Ti4Cr2Ge3C3 in C2/c, No. 15 / DFT-r2SCAN / field gradient Vzz (Cr): 0.84 ×10²¹ V/m² / field gradient's asymmetry (Cr): 0.16 / quadrupole coupling size (Cr): 3.05 MHz / highest NQR line (Cr): 1.53 MHz
RbPbMnCl5 in C2/c, No. 15 / r²SCAN+U+rVV10 / field gradient Vzz (Mn): 1.88 ×10²¹ V/m² / field gradient's asymmetry (Mn): 0.72 / quadrupole coupling size (Mn): 15.0 MHz / highest NQR line (Mn): 4.15 MHz
zinc tin antimonide (ZnSnSb2) in P-4m2, No. 115 / r²SCAN+rVV10 / field gradient Vzz (Sb): -27.2 ×10²¹ V/m² / field gradient's asymmetry (Sb): 0.56 / quadrupole coupling size (Sb): 357 MHz / highest NQR line (Sb): 101 MHz
FeGa2TeO8 in Cmmm, No. 65 / r²SCAN+U / field gradient Vzz (Fe): 2.25 ×10²¹ V/m² / field gradient's asymmetry (Fe): 0.22 / field gradient Vzz (Ga): -3.45 ×10²¹ V/m² / field gradient's asymmetry (Ga): 0.80 / quadrupole coupling size (Ga): 14.3 MHz / highest NQR line (Ga): 7.87 MHz
Gd4RuCd in F-43m, No. 216 / DFT-r2SCAN / field gradient Vzz (Ru): 6.21 ×10²¹ V/m² / field gradient's asymmetry (Ru): 0.00 / quadrupole coupling size (Ru): 69.1 MHz / highest NQR line (Ru): 20.7 MHz / field gradient Vzz (Cd): -1.72 ×10²¹ V/m² / field gradient's asymmetry (Cd): 0.00
P2S5 in C2/c / r²SCAN+rVV10 / field gradient Vzz (P): -4.64 ×10²¹ V/m² / field gradient's asymmetry (P): 0.09
AcCuSbH in P3m1 / DFT-r2SCAN / field gradient Vzz (Ac): 9.24 ×10²¹ V/m² / field gradient's asymmetry (Ac): 0.00 / field gradient Vzz (Cu): -1.95 ×10²¹ V/m² / field gradient's asymmetry (Cu): 0.00 / quadrupole coupling size (Cu): 10.4 MHz / highest NQR line (Cu): 5.20 MHz
La2Ni3Ge5 in Ibam, No. 72 / DFT-r2SCAN / field gradient Vzz (La): 2.45 ×10²¹ V/m² / field gradient's asymmetry (La): 0.71 / quadrupole coupling size (La): 12.2 MHz / highest NQR line (La): 2.47 MHz
Ba4LaNb3O12 in Fmm2, No. 42 / DFT-r2SCAN / field gradient Vzz (La): 1.57 ×10²¹ V/m² / field gradient's asymmetry (La): 0.51 / quadrupole coupling size (La): 7.83 MHz / highest NQR line (La): 1.63 MHz
Cs2SnIBr5 in I4mm / r²SCAN+rVV10 / field gradient Vzz (I): 58.0 ×10²¹ V/m² / field gradient's asymmetry (I): 0.00 / quadrupole coupling size (I): 965 MHz / highest NQR line (I): 289 MHz
Y4PI5 in C2/m, No. 12 / r²SCAN+rVV10 / field gradient Vzz (P): -1.16 ×10²¹ V/m² / field gradient's asymmetry (P): 0.96
CaCu9Sn4 in I4/mcm / DFT-r2SCAN / field gradient Vzz (Ca): -0.49 ×10²¹ V/m² / field gradient's asymmetry (Ca): 0.00 / quadrupole coupling size (Ca): 0.486 MHz / highest NQR line (Ca): 0.104 MHz / field gradient Vzz (Sn): 10.6 ×10²¹ V/m² / field gradient's asymmetry (Sn): 0.93
CeMgSn2 in I-42m, No. 121 / DFT-r2SCAN / field gradient Vzz (Mg): 0.86 ×10²¹ V/m² / field gradient's asymmetry (Mg): 0.13 / quadrupole coupling size (Mg): 4.15 MHz / highest NQR line (Mg): 1.24 MHz
TlCuNpBr6 in P-31c, No. 163 / r²SCAN+U+rVV10 / field gradient Vzz (Tl): -3.66 ×10²¹ V/m² / field gradient's asymmetry (Tl): 0.00 / field gradient Vzz (Cu): 0.34 ×10²¹ V/m² / field gradient's asymmetry (Cu): 0.00 / quadrupole coupling size (Cu): 1.79 MHz / highest NQR line (Cu): 0.895 MHz
ordered CaIn0.5Ga0.5 in P4/mmm, No. 123 / DFT-r2SCAN / field gradient Vzz (Ca): 0.21 ×10²¹ V/m² / field gradient's asymmetry (Ca): 0.94 / quadrupole coupling size (Ca): 0.204 MHz / highest NQR line (Ca): 0.040 MHz / field gradient Vzz (In): 0.47 ×10²¹ V/m² / field gradient's asymmetry (In): 0.00
YPt4Ga2Al in R-3m, No. 166 / DFT-r2SCAN / field gradient Vzz (Y): -0.41 ×10²¹ V/m² / field gradient's asymmetry (Y): 0.00 / field gradient Vzz (Ga): 10.0 ×10²¹ V/m² / field gradient's asymmetry (Ga): 0.00 / quadrupole coupling size (Ga): 41.4 MHz / highest NQR line (Ga): 20.7 MHz